Simulation summary

r2SCAN+rVV10 predicts that Sr-doped anatase TiO₂ with 1 Sr on the Ti sublattice and 2 H at interstitial sites per 8 f.u. (relaxed to zero stress, lowest-energy configuration sampled) (remark: this method missed its lab check; the rutile cell is partly reconstructed; these methods wrongly put other TiO2 phases below rutile) has a total-energy difference (this phase minus rutile) of -64.0 meV per formula unit.
HSE06 on r2SCAN+rVV10 geometries predicts that α-PbO₂-type TiO₂ co-doped with 1 B on Ti sites and 1 F on O sites in 8 formula units (relaxed to zero stress, lowest-energy configuration sampled) (remark: the same calculation in r2SCAN+rVV10 missed its lab check; these methods wrongly put other TiO2 phases below rutile; the α-PbO2-type cell's phonons weren't tested) has a total-energy difference (this phase minus rutile) of 22.8 meV per formula unit.
HSE06 on r2SCAN+rVV10 geometries gives vanadium- and nitrogen-doped TiO₂ anatase (1 V in place of titanium and 1 N in place of oxygen in 8 formula units) (relaxed to zero stress, lowest-energy configuration sampled) (remark: the same calculation in r2SCAN+rVV10 missed its lab check; these methods wrongly put other TiO2 phases below rutile) a total-energy difference (this phase minus rutile) of -75.5 meV per formula unit.
DFT (PBEsol) gives magnesium- and fluorine-doped TiO₂ anatase (1 Mg in place of titanium and 2 F in place of oxygen in 8 formula units) (relaxed to zero stress, lowest-energy configuration sampled) (remark: the same calculation in r2SCAN+rVV10 missed its lab check; these methods wrongly put other TiO2 phases below rutile) a total-energy difference (this phase minus rutile) of -2.7 meV per formula unit.